Calculated properties

crystal & space group & system & method & vacuum work function [eV] \\
\hline
CoPt$_{2}$ & I4$_{1}$/amd, tetragonal & (001) slab, d$_{slab}$ = 11.4 Å & PBEsol & 5.38 \\